At the DFT (r2SCAN) level, La₂Pd₂O₅ in P4₂/m (strained +1.5% in shear between [001] and [110]) shows a lowest optical phonon at the zone centre (negative if imaginary) of 97.37 cm⁻¹, a mean electronic relative permittivity of 6.573 and a long-wavelength refractive index (mean over directions) of 2.564.

At the DFT-PBEsol level, B1 ZrC (+1% strain applied along the [111] axis) shows a lowest optical phonon at the zone centre (negative if imaginary) of 433.2 cm⁻¹.

At the hybrid DFT (HSE06) level, In₃BAs₃Sb in Pmm2 shows a lowest optical phonon at the zone centre (negative if imaginary) of 37.00 cm⁻¹.

According to r2SCAN+rVV10, CaAgSCl in R3m has a lowest optical phonon at the zone centre (negative if imaginary) of 87.10 cm⁻¹.

At the MACE-MPA-0 (machine-learned potential) level, PdAuIn2 in P4/mmm (at 10 GPa) shows a lowest optical phonon at the zone centre (negative if imaginary) of 70.07 cm⁻¹.

According to DFT-PBEsol, Na2TeCl4I2 in I4/m has a lowest optical phonon at the zone centre (negative if imaginary) of -31.68 cm⁻¹.

According to hybrid DFT (HSE06), Cd3Ir2Ag in P4/mmm has a lowest optical phonon at the zone centre (negative if imaginary) of 75.05 cm⁻¹.

At the DFT (r2SCAN) level, YScAlN₃ in P3m1 (+0.8% strain applied along the [11̄00] axis) shows a lowest optical phonon at the zone centre (negative if imaginary) of 144.0 cm⁻¹, a mean lattice thermal conductivity at 300 K of 6.201 W/(m K), a lattice thermal conductivity across the c axis at 300 K of 6.247 W/(m K), a lattice thermal conductivity along the c axis at 300 K of 6.109 W/(m K) and a mean lattice thermal conductivity at 300 K with a single isotope of each element of 6.202 W/(m K).

According to r2SCAN+D3(BJ), BiSb3Se4Te2 in Pm has a lowest optical phonon at the zone centre (negative if imaginary) of 38.58 cm⁻¹.

At the DFT-PBEsol level, Pd₃Bi in Pmmn shows a lowest optical phonon at the zone centre (negative if imaginary) of 64.71 cm⁻¹.

According to MACE-MPA-0 (machine-learned potential), VPtGa in P6̄2m has a lowest optical phonon at the zone centre (negative if imaginary) of 44.44 cm⁻¹.

At the DFT-PBEsol level, La₂Co₃Ge in R3̄m (same cell size and shape as La₂Rh₃Ge) shows a lowest optical phonon at the zone centre (negative if imaginary) of -49.64 cm⁻¹.

At the DFT (r2SCAN) level, PNO in I212121 shows a lowest optical phonon at the zone centre (negative if imaginary) of 230.6 cm⁻¹.

According to SevenNet-0 (machine-learned potential), Ir₃Zn in Pmmm has a lowest optical phonon at the zone centre (negative if imaginary) of 67.50 cm⁻¹.

According to PET-MAD-S 1.6 (machine-learned potential), BaMg₂AsBi in P3m1 has a lowest optical phonon at the zone centre (negative if imaginary) of 71.22 cm⁻¹, a mean lattice thermal conductivity at 300 K of 2.768 W/(m K), a lattice thermal conductivity across the c axis at 300 K of 2.845 W/(m K), a lattice thermal conductivity along the c axis at 300 K of 2.615 W/(m K) and a mean lattice thermal conductivity at 300 K with a single isotope of each element of 2.781 W/(m K).

According to DFT-PBEsol, K₂NaPO₄ in I4̄ has a lowest optical phonon at the zone centre (negative if imaginary) of 15.65 cm⁻¹, a mean electronic relative permittivity of 2.434, a long-wavelength refractive index (mean over directions) of 1.560 and a birefringence (extraordinary less ordinary index) of 0.001.

At the DFT (r2SCAN) level, ordered Cs₀.₂₅Rb₀.₂₅K₀.₅CdAs in C2/m (+2.4% strain applied along the [001] axis) shows a lowest optical phonon at the zone centre (negative if imaginary) of 37.77 cm⁻¹.

At the DFT-PBEsol level, palmierite-type Ba₃Nb₂O₈ shows a lowest optical phonon at the zone centre (negative if imaginary) of -60.20 cm⁻¹, a mean electronic relative permittivity of 3.888, a long-wavelength refractive index (mean over directions) of 1.972 and a birefringence (extraordinary less ordinary index) of 0.035.

According to HSE12s, MgPtPd₂ in P4/mmm has a lowest optical phonon at the zone centre (negative if imaginary) of 121.0 cm⁻¹.

At the rVV10 level, LaFBrI in R3m shows a lowest optical phonon at the zone centre (negative if imaginary) of 73.75 cm⁻¹.

At the DFT (LDA) level, InGeGaTe₃ in I4mm shows a lowest optical phonon at the zone centre (negative if imaginary) of -37.77 cm⁻¹.

At the DFT (r2SCAN) level, Ga₅B₃Sb₈ in R3m (remark: metallic, and in good metals electrons carry most of the heat; the lattice part leaves out scattering by electrons, so may be too high) shows a lowest optical phonon at the zone centre (negative if imaginary) of 28.14 cm⁻¹, a mean lattice thermal conductivity at 300 K of 22.57 W/(m K), a lattice thermal conductivity across the c axis at 300 K of 25.26 W/(m K), a lattice thermal conductivity along the c axis at 300 K of 17.17 W/(m K) and a mean lattice thermal conductivity at 300 K with a single isotope of each element of 23.41 W/(m K).

According to PET-MAD-S 1.6 (machine-learned potential), In2GaAlSb3As in P1 (+1% biaxial strain in the (001) plane) has a lowest optical phonon at the zone centre (negative if imaginary) of 52.73 cm⁻¹.

According to PET-OMAD-S (machine-learned potential), RbHSe in P2₁/m has a lowest optical phonon at the zone centre (negative if imaginary) of 17.50 cm⁻¹.